Calculations on an O atom (bonded to 2 In, 1 Ga and 1 Zn; 3.95 Å from the defect) at an O vacancy holding one H (charge -1; as H on metal; the missing O was bonded to 4 In; nearest metals In at 1.9 Å, In at 2.0 Å, In at 2.5 Å, In at 2.7 Å and Ga at 3.6 Å) in low-density a-InGaZnO4 (ρ = 5.53 g/cm³) with r2SCAN (remark: such values missed their lab check; a learned potential made the glass; metals trap two of the electrons, and in HSE06 such forms are almost never as stable as charge +1; includes a lasting rearrangement of the glass; the sign means little, as η is near 1) yield a ¹⁷O quadrupole coupling constant (C_Q) of 2.47 MHz and a quadrupolar asymmetry parameter η_Q of 0.94.